Crystal	Symmetry	Case	Functional	Remark	Density of states N(E) averaged over approximately E<sub>F</sub> ± 0.4 eV [states/eV per atom]
Sc4CuC2Sb	P-6m2	Sn substituting for Sb, 1 in 4	r2SCAN+rVV10	doubtful: the cells may differ in a second way, such as a distortion that only some of them made, so their differences needn't come from the stated change	0.463